Calculated properties

CdMnWI7 (C2/m) by r²SCAN+U+rVV10 => ρ_calc 5.76 g/cm³, ΔE vs. competing phases 14 meV atom⁻¹
monoclinic NaCrSnO4 (Pm, monoclinic) by r2SCAN meta-GGA => ρ_calc 4.73 g/cm³, ΔE vs. competing phases 71 meV atom⁻¹, cohesive energy Ec 4.78 eV atom⁻¹
orthorhombic Ti8Pt3B6 (Cmmm, orthorhombic) by r2SCAN meta-GGA => ρ_calc 8.39 g/cm³, ΔE vs. competing phases 63 meV atom⁻¹, cohesive energy Ec 6.32 eV atom⁻¹, DOS at EF 0.49 per eV per atom
orthorhombic Bi2Sn2Se2S3 (Pnma, orthorhombic) by r²SCAN+rVV10 => ρ_calc 6.37 g/cm³, ΔE vs. competing phases 33 meV atom⁻¹, cohesive energy Ec 3.41 eV atom⁻¹
rhombohedral Ti3Cr4As7 (R-3m, rhombohedral) by r2SCAN meta-GGA => ρ_calc 6.04 g/cm³, ΔE vs. competing phases 5 meV atom⁻¹, cohesive energy Ec 4.12 eV atom⁻¹, DOS at EF 0.46 per eV per atom
orthorhombic CuTe2Cl (Pcca, orthorhombic) by r²SCAN+rVV10 => ρ_calc 5.54 g/cm³, ΔE vs. competing phases -46 meV atom⁻¹, cohesive energy Ec 2.99 eV atom⁻¹
tetragonal CeV2Si2N (P4/mmm, tetragonal) by DFT (PBE) => ρ_calc 5.94 g/cm³, ΔE vs. competing phases -32 meV atom⁻¹, cohesive energy Ec 5.81 eV atom⁻¹, DOS at EF 1.00 per eV per atom
hexagonal MnSiF6 (P63/m, hexagonal) by r²SCAN+U => ρ_calc 3.48 g/cm³, ΔE vs. competing phases 22 meV atom⁻¹
monoclinic Li2ReO3 (C2/m, monoclinic) by r2SCAN meta-GGA => ρ_calc 7.92 g/cm³, ΔE vs. competing phases 7 meV atom⁻¹, cohesive energy Ec 5.16 eV atom⁻¹
orthorhombic Tl4HgTe3 (I222, orthorhombic) by r²SCAN+rVV10 => ρ_calc 8.94 g/cm³, ΔE vs. competing phases 7 meV atom⁻¹, cohesive energy Ec 2.50 eV atom⁻¹
cubic Na6PdI6Br2 (Fm-3m, cubic) by r²SCAN+rVV10 => ρ_calc 4.08 g/cm³, ΔE vs. competing phases 58 meV atom⁻¹, cohesive energy Ec 2.79 eV atom⁻¹
orthorhombic ZnFeInO4 (Imma, orthorhombic) by r²SCAN+U+rVV10 => ρ_calc 6.12 g/cm³, ΔE vs. competing phases 41 meV atom⁻¹
La2Cu5Zn12 (R-3m) by r2SCAN meta-GGA => ρ_calc 7.74 g/cm³, cohesive energy Ec 2.63 eV atom⁻¹, DOS at EF 0.39 per eV per atom
hexagonal LiCaP (P-62m, hexagonal) by LAK => ρ_calc 2.22 g/cm³, ΔE vs. competing phases 10 meV atom⁻¹
cubic Li3CuS2 (Pn-3m, cubic) by r²SCAN+rVV10 => ρ_calc 2.84 g/cm³, ΔE vs. competing phases 30 meV atom⁻¹, cohesive energy Ec 3.68 eV atom⁻¹
orthorhombic NbB (Pnma, orthorhombic) by r2SCAN meta-GGA => ρ_calc 7.53 g/cm³, ΔE vs. competing phases 5 meV atom⁻¹, cohesive energy Ec 7.16 eV atom⁻¹, DOS at EF 0.20 per eV per atom; vs measured: NbB (Cmcm): density 7.5 g/cm³